Cu (111), bare, reaction C5H7N2* + H2O → IMe + OH* at a full inhibitor layer of 1,3-dimethylimidazol-2-ylidene (bound by IMe → C5H7N2* + ½ H2; 3.4 per nm²), 1.48 nm² cell
functional: rev-vdW-DF2//r2SCAN+rVV10
remark: r2SCAN+rVV10 missed its lab check on layers' densities and losses
activation energy Ea referenced to the adsorbed state: 0.90 eV
transition-state energy relative to the separated reactants: 0.48 eV
ΔE_rxn (separated reactants → adsorbed products): -0.38 eV
ΔE_rxn (separated reactants → separated products): 0.49 eV
product desorption energy: 0.88 eV

model SiOCH: methylated a-SiO2, 2.8 Si-CH3 nm⁻², 1.4 OH nm⁻², bis(acetylacetonato)dicarbonylruthenium adsorbed on a full inhibitor layer of acetic acid (bound by AcOH + OH* → C2H3O2* + H2O; 0.7 per nm²), 1.45 nm² cell
functional: transition-state theory on ωB97M-V//r2SCAN+rVV10
remark: not checked against measurements; crowded by its periodic images; one patch of a glass that a learned potential made; the slab may have a lower form; with estimated vibrations
kB T² d ln k_des/dT for molecular desorption at 250 °C: 0.93 eV
log10(k_des/s⁻¹) for molecular desorption at 150 °C: 7.6
log10(k_des/s⁻¹) for molecular desorption at 250 °C: 9.7
log10(k_des/s⁻¹) for molecular desorption at 350 °C: 11.2

non-crystalline HfO2 with 6.7 surface OH groups per square nanometer, H2O adsorbed on a full inhibitor layer of 1-hexyne (bound by BuCCH + OH* → C6H9* + H2O; 5.0 per nm²), 1.19 nm² cell, gas at 10 Pa
functional: transition-state theory on rev-vdW-DF2//r2SCAN+rVV10
remark: r2SCAN+rVV10 missed its lab check on layers' densities and losses; one patch of a glass that a learned potential made; the reference surface relaxed to a lower form
log10 of the fractional coverage of physisorbed or chemisorbed intact molecules in equilibrium with the gas at 250 °C, not counting reactions: -5.1

pristine TiN(100), reaction C5HF6O2* + H2 → Hhfac + H* at a full inhibitor layer of hexafluoroacetylacetone (enol) (bound by Hhfac → C5HO2F6* + ½ H2; 2.8 per nm²), 1.78 nm² cell
functional: r2SCAN+rVV10
remark: this method missed its lab check on layers' densities and losses; its electronic state is in doubt; other bonds change too
ΔE_rxn (separated reactants → separated products): 2.77 eV

a-Si3N4 with 4.3 F/nm² and 4.3 NH/nm², reaction F* + Hf(NEtMe)4 → NEtMe* + HfF(NEtMe)3 (Hf(NEtMe)4 = tetrakis(ethylmethylamido)hafnium), 1.16 nm² cell, gas at 10 Pa
functional: transition-state theory on optB88-vdW//r2SCAN+rVV10
remark: r2SCAN+rVV10 missed its lab check on sticking probabilities; crowded by its periodic images; its edge-sharing tetrahedra may be unusually reactive; one patch of a glass that a learned potential made; the slab has a lower form; with estimated vibrations
log10[k(250 °C)/s⁻¹] for the adsorbed precursor state reacting: 3.5

amorphous MoO3 with 4.1 OH per nm² (a model of molybdenum's native oxide), carrying the product of O-H* + Ru(acac)2(CO)2 → O-Ru(acac)(CO)2* + Hacac, reaction Ru(acac)(CO)2* + H2 → RuH(CO)2* + Hacac, 1.46 nm² cell
functional: r2SCAN+rVV10
remark: one patch of a glass that a learned potential made; the precursor's own reaction is doubtful
newly formed Ru-H bond length in the product: 1.54 Å

W (110), bare, reaction Zr(NMe2)4 → C8H23N4Zr* + H* (by C-H scission; Zr(NMe2)4 = tetrakis(dimethylamido)zirconium) at a full inhibitor layer of butanethiol (bound by BuSH → C4H9S* + ½ H2; 6.1 per nm²), 1.48 nm² cell, gas at 10 Pa
functional: transition-state theory on r2SCAN+rVV10
remark: not checked against measurements; from a constrained structure, not a true saddle; the final products' energy is unknown; with estimated vibrations
log10 of the site-normalised net rate (s⁻¹) at 150 °C, parallel reactions not considered: -82.7
log10 of the site-normalised net rate (s⁻¹) at 250 °C, parallel reactions not considered: -68.2
log10 of the site-normalised net rate (s⁻¹) at 350 °C, parallel reactions not considered: -58.4

bare Ru(0001), reaction HfCl4 → HfCl4* (between the inhibitors) at a full inhibitor layer of ethanol (bound by EtOH → C2H5O* + ½ H2; 5.7 per nm²), 1.57 nm² cell
functional: rev-vdW-DF2//r2SCAN+rVV10
remark: not checked against measurements; the inhibitors move aside, over an unknown barrier; the top may be a constrained point on the way into the layer
activation energy Ea referenced to the adsorbed state: 0.28 eV

Co (0001), bare, reaction Ru(tmm)(CO)3 → C7H5O3Ru* + H* (by C-H scission; Ru(tmm)(CO)3 = tricarbonyl(trimethylenemethane)ruthenium) at a full inhibitor layer of butanal (bound by butanal → C4H7O* + ½ H2; 6.1 per nm²), 1.47 nm² cell
functional: r2SCAN+rVV10
remark: not checked against measurements; a structure isn't fully relaxed; from a constrained structure, not a true saddle; the inhibitors move aside, over an unknown barrier
transition-state energy relative to the separated reactants: 4.89 eV
activation energy Ea referenced to the adsorbed state: 5.25 eV
shift of the transition-state energy by the inhibitor, inhibited less uninhibited surface, each at its best site: 7.27 eV

hydroxylated monoclinic ZrO2(-111), with 4.5 bridging OH per nm², carrying the product of O-H* + Mo(MeCp)(CO)2(NO) → O-Mo(CO)2(NO)* + MeCpH, H2 adsorbed, 1.33 nm² cell, gas at 10 Pa
functional: transition-state theory on optB88-vdW//r2SCAN+rVV10
remark: not checked against measurements; the reference surface relaxed to a lower form
log10 of the fractional coverage of physisorbed or chemisorbed intact molecules in equilibrium with the gas at 250 °C, not counting reactions: -6.8

Mo (110), bare, reaction MoO2Cl2 → MoO2Cl2* (between the inhibitors) at a full inhibitor layer of butanethiol (bound by BuSH → C4H9S* + ½ H2; 5.9 per nm²), less one molecule per cell,, 1.54 nm² cell
functional: optB88-vdW//r2SCAN+rVV10
remark: not checked against measurements; the adsorbed precursor is ionized, so this holds only at about one per cell; the top may be a constrained point on the way into the layer
activation energy Ea referenced to the adsorbed state: 0.28 eV

non-crystalline Al2O3 with 7.2 surface OH groups per square nanometer, HfCl4 adsorbed on a full inhibitor layer of bis(dimethylamino)dimethylsilane (bound by SiMe2(NMe2)2 + H* → SiC4H12N* + C2H7N; 1.8 per nm²), 1.11 nm² cell, gas at 10 Pa
functional: transition-state theory on optB88-vdW//r2SCAN+rVV10
remark: not checked against measurements; one patch of a glass that a learned potential made; the slab has a lower form; with estimated vibrations
log10 of the fractional coverage of physisorbed or chemisorbed intact molecules in equilibrium with the gas at 250 °C, not counting reactions: -1.5

disordered RuO2 layer on Ru(0001), with 3.8 OH per nm² (a model of ruthenium's native oxide), reaction O-H* + Hf(NMe2)4 → O-Hf(NMe2)3* + HNMe2 (Hf(NMe2)4 = tetrakis(dimethylamido)hafnium) at a full inhibitor layer of acetylacetone (enol) (bound by Hacac + OH* → C5H7O2* + H2O; 2.5 per nm²), less one molecule per cell,, 1.57 nm² cell
functional: r2SCAN+rVV10
remark: an unconfirmed saddle; one patch of a glass that a learned potential made; other bonds change too
qB(reacting O, TS) from Bader charge analysis: -0.94 e
qB(reacting H, TS) from Bader charge analysis: 0.43 e
qB(reacting Hf, TS) from Bader charge analysis: 2.54 e
qB(reacting N, TS) from Bader charge analysis: -1.14 e

amorphous WO3 with 4.1 OH per nm² (a model of tungsten's native oxide), reaction O-[C6H11]* + HfCl4 → O-HfCl3* + [C6H11]Cl at a full inhibitor layer of 3-hexyne (bound by hexyne + H* → C6H11*; 2.7 per nm²), less one molecule per cell,, 1.46 nm² cell
functional: rev-vdW-DF2//r2SCAN+rVV10
remark: not checked against measurements; one patch of a glass that a learned potential made; other bonds change too
ΔE_rxn (separated reactants → adsorbed products): -0.71 eV
ΔE_rxn (separated reactants → separated products): -0.20 eV